Computed values

Q: What does hybrid DFT (HSE06) give for Cd2SiGeP3Sb (P1) (on the lattice of Cd2SiGeP3As)?
A: The computed bandgap is 1.38 eV.

Task: estimate the r²SCAN-L result for Zn3Sb2 (C2/m) (+2.4% biaxial strain in the (010) plane, other dimensions held) (remark: doubtful: the average over energy may be far from the value at the Fermi level itself, and can even change the other way).
Answer: DOS near E_F (about ±0.2 eV) 0.031 states/eV per atom